Computed values

r2SCAN predicts that Ru substituting for Al at the coincidence interface of Al3Sc(111) with N-terminated TiN(111) (solute coverage 1 atom per 0.87 nm², 1:4 coincidence cell, 0° rotation, TiN strained -3.4% and -3.4%) (remark: not checked against measurements; an idealized interface, with no sites tried inside the TiN) has an impurity segregation energy at the most favourable site with respect to a substitutional lattice site in bulk Al3Sc (negative = exothermic) of -0.13 eV. RPBE gives Cl in place of Al at the Al3Sc(111)/AlN(000-1) (wurtzite, N-terminated) coincidence interface (solute coverage 1 atom per 1.16 nm², 4:13 coincidence cell, 13.9° rotation, AlN strained 3.2% and 3.2%) (remark: not checked against measurements; an idealized interface, with no sites tried inside the AlN; the solute relaxes over 1 Å off that site) an impurity segregation energy at the most favourable site with respect to a substitutional lattice site in bulk Al3Sc (negative = exothermic) of -2.00 eV. r2SCAN predicts that Mo substituting for Al at the coincidence interface of Al3Sc(111) with Ru(0001) (substituting on the most open Al site, one solute atom per 0.87 nm², matched at 3:13 surface cells, rotated by 16.1°, Ru strained by 2.7% and 2.7%) (remark: not checked against measurements; an idealized interface, with no sites tried inside the Ru) has a segregation energy relative to a substitutional site in bulk Al3Sc (negative = favorable segregation) of 0.12 eV. r2SCAN predicts that the Σ5 (310)[001] symmetric tilt CSL boundary in L1₂ Al3Sc with Al substituted by Mo (Al substitutional site, 0.9 Å off the boundary plane, 1 solute/1.06 nm²) (remark: not checked against measurements) has a segregation energy relative to a substitutional site in bulk Al3Sc (negative = favorable segregation) of -1.57 eV. RPBE gives Sc-site Cu at the commensurate Al3Sc(111)/TaN(0001) heterointerface, with TaN in the WC structure type and Ta-terminated (solute coverage 1 atom per 0.87 nm², 1:4 coincidence cell, 0° rotation, TaN strained -1.6% and -1.6%) (remark: not checked against measurements; an idealized interface, with no sites tried inside the TaN) an impurity segregation energy at the most favourable site with respect to a substitutional lattice site in bulk Al3Sc (negative = exothermic) of -0.46 eV.